First-principles data

Task: estimate the r2SCAN result for YAgF4 [P4/mmm] (remark: has imaginary modes).
Answer: softest phonon mode frequency (negative if unstable) -63 cm-1, high-frequency edge of the phonon DOS 453 cm-1 and highest long-wavelength LO phonon frequency ωLO 442 cm-1

Task: estimate the r2SCAN result for Sb3O4F [P2/c] (remark: has imaginary modes).
Answer: softest phonon mode frequency (negative if unstable) -40 cm-1, high-frequency edge of the phonon DOS 796 cm-1 and highest long-wavelength LO phonon frequency ωLO 792 cm-1

Task: estimate the r2SCAN+rVV10 result for BiAsSe₃ [P2₁/m, #11] (remark: has imaginary modes).
Answer: softest phonon mode frequency (negative if unstable) -88 cm-1, high-frequency edge of the phonon DOS 252 cm-1 and highest long-wavelength LO phonon frequency ωLO 252 cm-1

Task: estimate the r2SCAN+rVV10 result for PdH₆C₄O₄ [P2₁/m, #11] (remark: has imaginary modes).
Answer: softest phonon mode frequency (negative if unstable) -114 cm-1 and high-frequency edge of the phonon DOS 3181 cm-1

Task: estimate the r2SCAN+U result for FeCrF₅ (iron chromium fluoride) [P1̄, #2] (remark: has imaginary modes).
Answer: softest phonon mode frequency (negative if unstable) -26 cm-1, high-frequency edge of the phonon DOS 749 cm-1 and highest long-wavelength LO phonon frequency ωLO 743 cm-1

Q: What does r2SCAN give for NbP₂O₇ [Pca2₁, #29] (remark: has imaginary modes)?
A: The softest phonon mode frequency (negative if unstable) is -64 cm-1, the high-frequency edge of the phonon DOS is 1285 cm-1 and the highest long-wavelength LO phonon frequency ωLO is 1285 cm-1.

Task: estimate the r2SCAN result for AuTaF₆ (gold tantalum fluoride) [R3̄, #148] (remark: has imaginary modes).
Answer: softest phonon mode frequency (negative if unstable) -23 cm-1 and high-frequency edge of the phonon DOS 681 cm-1

Task: estimate the r2SCAN+U result for Al₂V₄O₉ (aluminum vanadium oxide) [C2/c, #15] (remark: has imaginary modes).
Answer: softest phonon mode frequency (negative if unstable) -184 cm-1, high-frequency edge of the phonon DOS 742 cm-1 and highest long-wavelength LO phonon frequency ωLO 734 cm-1

Q: What does r2SCAN give for Ca₂GeS₄ [Ama2, #40] (remark: has imaginary modes)?
A: The softest phonon mode frequency (negative if unstable) is -38 cm-1, the high-frequency edge of the phonon DOS is 423 cm-1 and the highest long-wavelength LO phonon frequency ωLO is 423 cm-1.

Q: What does r2SCAN give for BaV(BF4)F6 [Pnma] (remark: has imaginary modes)?
A: The softest phonon mode frequency (negative if unstable) is -35 cm-1, the high-frequency edge of the phonon DOS is 1126 cm-1 and the highest long-wavelength LO phonon frequency ωLO is 1126 cm-1.

Task: estimate the r2SCAN result for Ba7Sc6Al2O19 [P63/mmc] (remark: has imaginary modes).
Answer: softest phonon mode frequency (negative if unstable) -85 cm-1 and high-frequency edge of the phonon DOS 1012 cm-1

Q: What does r2SCAN give for Na₂Ba₆Nb₂O₉(PO₄)₂ [P3̄m1, #164] (remark: has imaginary modes)?
A: The softest phonon mode frequency (negative if unstable) is -20 cm-1, the high-frequency edge of the phonon DOS is 1139 cm-1 and the highest long-wavelength LO phonon frequency ωLO is 1139 cm-1.

Task: estimate the r2SCAN+U result for Sr4NiRe2O12 [R-3m] (remark: has imaginary modes).
Answer: softest phonon mode frequency (negative if unstable) -98 cm-1 and high-frequency edge of the phonon DOS 867 cm-1

Task: estimate the r2SCAN result for Sr3MgV2O9 [P-3m1] (remark: has imaginary modes).
Answer: softest phonon mode frequency (negative if unstable) -264 cm-1 and high-frequency edge of the phonon DOS 847 cm-1

Q: What does r2SCAN give for K₂SrBe₂F₈ (potassium strontium beryllium fluoride) [R3̄m, #166] (remark: has imaginary modes)?
A: The softest phonon mode frequency (negative if unstable) is -70 cm-1, the high-frequency edge of the phonon DOS is 907 cm-1 and the highest long-wavelength LO phonon frequency ωLO is 907 cm-1.

Task: estimate the r2SCAN+U result for Sr2FeSbO6 [I4/m] (remark: has imaginary modes).
Answer: softest phonon mode frequency (negative if unstable) -17 cm-1 and high-frequency edge of the phonon DOS 767 cm-1

Q: What does r2SCAN give for Sr₂CuO₂(CO₃) [I4/m, #87] (remark: has imaginary modes)?
A: The softest phonon mode frequency (negative if unstable) is -41 cm-1, the high-frequency edge of the phonon DOS is 1576 cm-1 and the highest long-wavelength LO phonon frequency ωLO is 1571 cm-1.

Task: estimate the r2SCAN+U result for ScTiO₃ (scandium titanium oxide) [R3̄, #148] (remark: has imaginary modes).
Answer: softest phonon mode frequency (negative if unstable) -469 cm-1, high-frequency edge of the phonon DOS 704 cm-1 and highest long-wavelength LO phonon frequency ωLO 704 cm-1

Task: estimate the r2SCAN result for LaHfO₂N [I2₁2₁2₁, #24] (remark: has imaginary modes).
Answer: softest phonon mode frequency (negative if unstable) -63 cm-1, high-frequency edge of the phonon DOS 859 cm-1 and highest long-wavelength LO phonon frequency ωLO 859 cm-1

Task: estimate the r2SCAN+U result for M-type hexaferrite BaFe₁₂O₁₉ (remark: has imaginary modes).
Answer: softest phonon mode frequency (negative if unstable) -39 cm-1 and high-frequency edge of the phonon DOS 726 cm-1

Task: estimate the r2SCAN+U result for Sr3Mn2O8 [R-3m] (remark: has imaginary modes).
Answer: softest phonon mode frequency (negative if unstable) -59 cm-1, high-frequency edge of the phonon DOS 934 cm-1 and highest long-wavelength LO phonon frequency ωLO 929 cm-1

Q: What does r2SCAN give for LiMg4Ru2H13 [P63/mmc] (remark: has imaginary modes)?
A: The softest phonon mode frequency (negative if unstable) is -175 cm-1 and the high-frequency edge of the phonon DOS is 2024 cm-1.

Task: estimate the r2SCAN result for RuP₃O₉ [C2/c, #15] (remark: has imaginary modes).
Answer: softest phonon mode frequency (negative if unstable) -86 cm-1, high-frequency edge of the phonon DOS 1290 cm-1 and highest long-wavelength LO phonon frequency ωLO 1289 cm-1

Q: What does r2SCAN give for LaGe3 [R-3m] (remark: has imaginary modes)?
A: The softest phonon mode frequency (negative if unstable) is -49 cm-1 and the high-frequency edge of the phonon DOS is 218 cm-1.